SiBrN(CH3)2* → N(CH3)2* + SiBr* on Si-terminated Mo5Si3(110) / rev-vdW-DF2 / N-Si separation at the saddle point for the dissociating bond 2.52 Å / rigid-slab imaginary frequency at the first-order saddle point, given as a positive number 134 1/cm / Q_ads^TS (Bader, net) -0.58 e / ZPE difference between transition state and initial state -0.01 eV
conversion of cyclo[C(CH3)N(CH3)SiN(CH3)]* into SiN(C(CH3)(NCH3))(CH3)* on nickel(111) / rev-vdW-DF2 / N-Si separation at the saddle point for the dissociating bond 2.24 Å / rigid-slab imaginary frequency at the first-order saddle point, given as a positive number 235 1/cm / Q_ads^TS (Bader, net) -0.04 e / ZPE difference between transition state and initial state -0.03 eV